When a normal Ge-Ge bond close to the Ge(001)/GeO2 interface in model 2 (0.0 Å into the Ge from interface 1, at a site bonded to 3 Ge + 1 O, Fermi level at the VBM of Ge) is calculated with HISS (remark: one site in one model; not checked against measurements), the E_f(0) vs. as-built neutral site is 0.00 eV.
We ran DFT (r2SCAN) on a regular Si-Si bond near the SiO2/Si0.5Ge0.5(001) interface with Si0.5Ge0.5 strained to Si (1.5 Å into the Si0.5Ge0.5 from interface 1, at a site bonded to 1 Ge + 1 O + 2 Si, Fermi level at the VBM of Si0.5Ge0.5) (remark: one site in one model; not checked against measurements) and found that its E_f(+2) vs. as-built neutral site is 2.54 eV, its E_f(0) vs. as-built neutral site is 0.00 eV and its E_f(-1) vs. as-built neutral site is 0.53 eV.